First-principles data

non-crystalline In–Ga–Zn oxide with [In]:[Ga]:[Zn] = 1:3:2, Zn atom (neighbours O at 1.95, 1.97, 1.98 and 2.13 Å; nearest metal Ga at 2.95 Å; 2.15 Å from the defect) at interstitial H (charge +1; as a hydroxyl; nearest metals Zn at 2.2 Å, Zn at 2.4 Å, In at 2.6 Å, Zn at 2.6 Å and Ga at 2.9 Å)
functional: LAK ΔSCF on r2SCAN geometries
remark: not checked against measurements; a learned potential made the glass; without the cell's charged background, about 0.2 eV higher per unit of positive charge
ΔBE(Zn 2p) relative to the Zn mean in the defect-free film: 0.39 eV

gallium zinc oxide (amorphous, 1 Ga per 2 Zn), random atom, undefected
functional: HSE06 ΔSCF on r2SCAN geometries
remark: not checked against measurements; a learned potential made the glass
avg. ΔBE(Zn 2p) (3 sites bonded to 5 O, vs. mean Zn BE of the defect-free film): 0.05 eV

zinc-blende ZnS in F-43m, complex formed by a S-site vacancy and Ag at the Zn position, charge -1, atom: Zn with 3 S at 2.40 Å and 1 Ag at 2.66 Å, 2.0 Å from the defect
functional: HSE06 ΔSCF on r2SCAN geometries
remark: such values missed their lab check, which had only other elements
Zn 2p core-level binding energy shift from the defect-free crystal: -0.30 eV

amorphous In-Ga-Zn oxide (In:Ga:Zn = 1:3:6), Zn atom (with a share of the trapped electrons; neighbours O at 1.99, 2.13 and 2.15 Å; H at 2.20 Å; nearest metal Zn at 2.53 Å; 1.63 Å from the defect) at an O vacancy holding one H (charge -1; as H on metal; the missing O was bonded to 1 In, 1 Ga and 2 Zn; nearest metals Zn at 1.6 Å, Zn at 1.8 Å, Ga at 2.2 Å, In at 2.3 Å and Zn at 2.6 Å)
functional: r2SCAN ΔSCF
remark: not checked against measurements; a learned potential made the glass; it may ionize in a larger cell; metals trap two of the electrons, and in HSE06 such forms are almost never as stable as charge +1; without the cell's charged background, about 0.2 eV higher per unit of positive charge
ΔBE(Zn 2p) relative to the Zn mean in the defect-free film: -0.24 eV

non-crystalline In–Ga–Zn oxide with [In]:[Ga]:[Zn] = 1:1:2, Zn atom (neighbours O at 1.94, 1.99 and 2.03 Å; H at 1.67 Å; nearest metal Zn at 2.69 Å; 1.67 Å from the defect) at an O vacancy with one H 2.1 Å away (charge -1; as H on metal; the missing O was bonded to 1 Ga and 3 Zn; the metals nearest to the vacant site are Ga at 1.5 Å, Zn at 1.7 Å, Zn at 1.8 Å, Zn at 2.0 Å and Zn at 3.3 Å)
functional: r2SCAN ΔSCF
remark: not checked against measurements; a learned potential made the glass; it may ionize in a larger cell; metals trap two of the electrons, and in HSE06 such forms are almost never as stable as charge +1; without the cell's charged background, about 0.2 eV higher per unit of positive charge
ΔBE(Zn 2p) relative to the Zn mean in the defect-free film: -0.19 eV

indium zinc oxide (amorphous, 1 In per 2 Zn), Zn atom (with a share of the trapped electrons; neighbours O at 1.97, 2.03 and 2.06 Å; nearest metal In at 2.64 Å; 1.96 Å from the defect) at an O vacancy with one H 4.2 Å away (charge -1; as H on metal; the missing O was bonded to 2 In and 2 Zn; the metals nearest to the vacant site are In at 1.6 Å, Zn at 2.0 Å, Zn at 2.5 Å, In at 3.1 Å and Zn at 3.3 Å)
functional: LAK ΔSCF on r2SCAN geometries
remark: not checked against measurements; a learned potential made the glass; it may ionize in a larger cell; metals trap two of the electrons, and in HSE06 such forms are almost never as stable as charge +1; without the cell's charged background, about 0.2 eV higher per unit of positive charge
ΔBE(Zn 2p) relative to the Zn mean in the defect-free film: -0.07 eV

amorphous InGaZnO$_{4}$ quenched at 3 K/ps, nearest metal to an H on metal at interstitial H (charge -1)
functional: r2SCAN ΔSCF
remark: not checked against measurements; a learned potential made the glass; without the cell's charged background, about 0.2 eV higher per unit of positive charge; some sites include a lasting rearrangement of the glass; most sites probably have a lower form
Zn 2p XPS binding energy shift from the zinc average of the defect-free film, mean of the 6 sites coordinated to 4 O and 1 H: -0.03 eV

non-crystalline In–Ga–Zn oxide with [In]:[Ga]:[Zn] = 5:1:6, Zn atom (neighbours O at 1.95, 2.01, 2.08, 2.09 and 2.33 Å; nearest metal Zn at 2.83 Å; 3.82 Å from the defect) at interstitial H (charge +1; as a hydroxyl; nearest metals In at 2.6 Å, Zn at 2.7 Å, In at 2.8 Å, In at 2.8 Å and Ga at 2.9 Å)
functional: HSE06 ΔSCF on r2SCAN geometries
remark: not checked against measurements; a learned potential made the glass; without the cell's charged background, about 0.2 eV higher per unit of positive charge
ΔBE(Zn 2p) relative to the Zn mean in the defect-free film: 0.16 eV

ZnSe (zinc selenide), P at the Se position, charge -1, atom: Zn with 1 P at 2.28 Å and 3 Se at 2.50 Å, 2.3 Å from the defect
functional: r2SCAN ΔSCF
remark: such values missed their lab check, which had only other elements
Zn 2p core-level binding energy shift from the defect-free crystal: -0.75 eV
initial-state Zn 2p binding-energy shift with respect to the pristine crystal: -0.62 eV
final-state term of the Zn 2p CLS (referenced to the defect-free bulk): -0.13 eV

a-SiO$_{2}$-coated a-InGaZnO$_{4}$ (model structure 2), Zn atom (bonded to 4 O at 1.97 to 2.18 Å; 4.5 Å from the defect's centre; 0.9 Å into the amorphous InGaZnO4 from the interface) at an O vacancy with 2 N in place of 2 O beside it (charge +6; 4.0 Å into the amorphous InGaZnO4 from the interface) in a stack
functional: HSE06 ΔSCF
remark: atoms' shifts narrowly missed their lab check; one small model of the interface; includes a wider rearrangement of the stack; an unsure alignment; atoms move off their sites; the defect has rebonded away from its first site
Zn 2p XPS peak shift toward higher binding energy from the average position inside the amorphous InGaZnO$_{4}$ before the defect is introduced: 2.16 eV

non-crystalline In–Ga–Zn oxide with [In]:[Ga]:[Zn] = 1:4:1, Zn atom (neighbours O at 1.89, 1.89, 1.97 and 2.09 Å; nearest metal Zn at 2.74 Å), defect-free, melt-quenched sample 8
functional: LAK ΔSCF on r2SCAN geometries
remark: not checked against measurements; a learned potential made the glass
ΔBE(Zn 2p) relative to the Zn mean in the defect-free film: -0.26 eV

gallium zinc oxide (amorphous, 2 Ga per 1 Zn), Zn atom (neighbours O at 1.87, 1.98, 1.99 and 2.10 Å; nearest metal Ga at 2.77 Å), defect-free, melt-quenched sample 7
functional: r2SCAN ΔSCF
remark: not checked against measurements; a learned potential made the glass
ΔBE(Zn 2p) relative to the Zn mean in the defect-free film: 0.45 eV

indium zinc oxide (amorphous, 1 In per 5 Zn), Zn atom (with a share of the trapped electrons; neighbours O at 1.93, 2.00 and 2.05 Å; nearest metal Zn at 2.59 Å; 1.72 Å from the defect) at an O vacancy (charge 0; the missing O was bonded to 1 In and 3 Zn; nearest metals Zn at 1.7 Å, Zn at 1.7 Å, Zn at 1.7 Å, In at 2.5 Å and In at 3.4 Å)
functional: r2SCAN ΔSCF
remark: not checked against measurements; a learned potential made the glass
ΔBE(Zn 2p) relative to the Zn mean in the defect-free film: 0.02 eV

gallium zinc oxide (amorphous, 1 Ga per 1 Zn), Zn atom (with a share of the trapped electrons; neighbours O at 1.98, 1.98 and 2.28 Å; nearest metal Ga at 2.38 Å; 2.39 Å from the defect) at interstitial H (charge -1; as a hydroxyl; nearest metals Ga at 2.3 Å, Zn at 2.4 Å, Zn at 2.6 Å, Zn at 2.7 Å and Zn at 2.9 Å)
functional: HSE06 ΔSCF on r2SCAN geometries
remark: not checked against measurements; a learned potential made the glass; metals trap two of the electrons; without the cell's charged background, about 0.2 eV higher per unit of positive charge
ΔBE(Zn 2p) relative to the Zn mean in the defect-free film: -0.23 eV

GaAs (gallium arsenide), complex formed by Zn at the Ga position and N at the As position, charge -1, atom: Zn with 1 N at 2.12 Å and 3 As at 2.51 Å, part of the defect
functional: HSE06 ΔSCF on r2SCAN geometries
remark: such values missed their lab check, which had only other elements; one k-point can split like atoms by about 0.3 eV
Zn 2p core-level binding energy shift relative to substitutional Zn on the Ga site in charge state -1: 0.21 eV

gallium zinc oxide (amorphous, 5 Ga per 1 Zn), Zn atom (neighbours O at 1.95, 1.97, 1.98 and 2.00 Å; nearest metal Ga at 3.16 Å), defect-free, melt-quenched sample 8
functional: LAK ΔSCF on r2SCAN geometries
remark: not checked against measurements; a learned potential made the glass
ΔBE(Zn 2p) relative to the Zn mean in the defect-free film: -0.03 eV

non-crystalline In–Ga–Zn oxide with [In]:[Ga]:[Zn] = 2:3:1, Zn atom (neighbours O at 1.96, 2.03, 2.03 and 2.09 Å; nearest metal Zn at 2.71 Å; 3.99 Å from the defect) at an O vacancy (charge +2; the missing O was bonded to 1 In and 2 Ga; nearest metals In at 2.0 Å, Ga at 2.3 Å, Ga at 2.5 Å, Ga at 3.5 Å and Ga at 3.7 Å)
functional: LAK ΔSCF on r2SCAN geometries
remark: not checked against measurements; a learned potential made the glass; includes a lasting rearrangement of the glass; without the cell's charged background, about 0.2 eV higher per unit of positive charge
ΔBE(Zn 2p) relative to the Zn mean in the defect-free film: 0.94 eV

non-crystalline In–Ga–Zn oxide with [In]:[Ga]:[Zn] = 1:2:1, Zn atom (neighbours O at 1.86, 1.96, 1.97 and 2.11 Å; nearest metal Zn at 2.68 Å; 3.55 Å from the defect) at interstitial H (charge +1; as a hydroxyl; nearest metals Ga at 2.3 Å, In at 2.6 Å, Ga at 2.8 Å, Ga at 2.8 Å and Ga at 2.9 Å)
functional: LAK ΔSCF on r2SCAN geometries
remark: not checked against measurements; a learned potential made the glass; without the cell's charged background, about 0.2 eV higher per unit of positive charge
ΔBE(Zn 2p) relative to the Zn mean in the defect-free film: 0.56 eV